First-principles data

Crystal & System & Method & Remark & log10 of the surface reaction rate constant in s⁻¹, starting from the adsorbed state, at 100 °C & log10 of the surface reaction rate constant in s⁻¹, starting from the adsorbed state, at 200 °C & log10 of the surface reaction rate constant in s⁻¹, starting from the adsorbed state, at 300 °C & log10 of the surface reaction rate constant in s⁻¹, starting from the adsorbed state, at 400 °C \\
\hline
hydroxylated α-cristobalite SiO$_2$(101) with 4.9 single silanols per nm² & reaction O-Fe(C5H5)* + HCOOH → O-Fe(O2CH)* + CpH (co-reactant's ligand exchange; following O-H* + FeCp2 → O-Fe(C5H5)* + CpH; the grafted Fe is bonded to one O and one OH of the surface), 1.63 nm² cell & transition-state theory on r²SCAN+rVV10 & this method missed its lab check on barriers; the products lie above the transition state & 9.0 & 9.8 & 10.3 & 10.7 \\
Si(100)-2×1 with both atoms of every dimer capped by a single H & reaction Si-H* + VO(OiPr)3 → Si-VO(OiPr)2* + iPrOH (ligand exchange on a hydrogen-ended surface), 1.18 nm² cell & transition-state theory on r²SCAN+rVV10 & not checked against measurements; crowded by its periodic images & -7.6 & -3.3 & -0.5 & 1.5 \\